Simulation summary

Crystal  System  Theory  Remark  Result
wurtzite zinc oxide  Se-on-O substitution (Se_O), neutral, defect concentration 1 × 10²⁰ cm⁻³  HSE06 (partly with r2SCAN force constants) + T-matrix and Boltzmann transport  the same calculation in r2SCAN missed its lab check  κ_L (⊥ c, 300 K) 34.3 W m⁻¹ K⁻¹; κ_ph(300 K) along c 36.3 W m⁻¹ K⁻¹
InGaZnO4 (amorphous)  O atom (bonded to 2 In and 1 Ga; 3.15 Å from the defect) at an O vacancy holding one H (charge +1; as H on metal; the missing O was bonded to 1 In and 3 Zn; nearest metals Zn at 1.8 Å, Zn at 2.0 Å, In at 2.2 Å, Zn at 2.6 Å and Ga at 3.3 Å)  r²SCAN  not checked against measurements; a learned potential made the glass; without the cell's charged background, about 0.2 eV higher per unit of positive charge; with the core hole its sign may differ  O 1s binding energy shift in the initial-state approximation, relative to the O mean in the pristine film 0.12 eV; change in the atom's initial-state O 1s binding energy on introducing the defect 0.09 eV
otherwise clean Si(001)-2×1  reaction Cl* + H* → HCl(g) (recombinative desorption) at the two atoms of one dimer (Si-Cl and Sn-H), 2.36 nm² cell  r2SCAN+rVV10  this method missed its lab check on barriers  activation energy 1.83 eV; backward barrier from the adsorbed products 0.10 eV; energetic span δE, max(E_j − E_i) with state j after state i, desorption included 2.10 eV
one adsorbed K atom on an Cu(100) substrate  -  r2SCAN+rVV10  this method missed its lab check on barriers  adatom migration barrier for hopping in the most favourable direction 0.032 eV
the aqueous cleavage of the Si-Si bond of SiH2-SiH2 in the ring SiH2(SiH2)3 (a cluster model of amorphous silicon) by OH⁻  3 further explicit waters, etchant at 1 mol/L, direct path with no adduct  ωB97M-V/SMD//B3LYP-D4  this method missed its lab check  gas-phase electronic term ΔE‡_gas of the Gibbs energy of activation at 25 °C -60.5 kJ mol⁻¹; ΔΔG‡_solv (continuum model, 25 °C) 51.8 kJ mol⁻¹; ΔZPE term of the free-energy barrier ΔG‡ at 25 °C 8.0 kJ mol⁻¹; thermal enthalpy term in the activation free energy at 25 °C -1.2 kJ mol⁻¹; -TΔS term in the Gibbs free energy barrier at 25 °C 54.6 kJ mol⁻¹
amorphous In-Ga oxide (In:Ga = 1:1)  O atom (bonded to 1 In and 2 Ga; 3.60 Å from the defect) at an O vacancy holding two H (charge +2; as one H on metal and a hydroxyl; the missing O was bonded to 1 In and 2 Ga; nearest metals Ga at 1.6 Å, In at 2.1 Å, Ga at 2.7 Å, Ga at 3.0 Å and In at 3.2 Å)  r²SCAN  such values missed their lab check; a learned potential made the glass  C_Q(¹⁷O) 5.29 MHz; quadrupolar asymmetry parameter η_Q 0.30
Si incorporated on an interfacial Sc lattice site in a commensurate Al3Sc(111)/Ti(0001) heterostructure  area per solute 0.87 nm², surface cell ratio 1:4, relative rotation 0°, residual Ti strain -1.6% / -1.6%  r²SCAN  not checked against measurements; an idealized interface, with no sites tried inside the Ti  minimum segregation energy over all sites, relative to a substitutional site in bulk Al3Sc (negative if bound) -2.00 eV
reaction CoCp(CO)2* → Co(cyclo[CCHCHCHCH])(CO)2* + H* on Si-terminated CoSi2(111) precovered with 1.3 Co(Cp) per nm²  lateral cell area: 1.49 nm²  harmonic transition-state theory on rev-vdW-DF2  this method missed its lab check on clean surfaces' barriers; an adsorbed state may be short-lived  log10 of the forward rate constant in s⁻¹ at 200 °C 6.8; log10 of the forward rate constant in s⁻¹ at 300 °C 7.8; log10 of the forward rate constant in s⁻¹ at 400 °C 8.5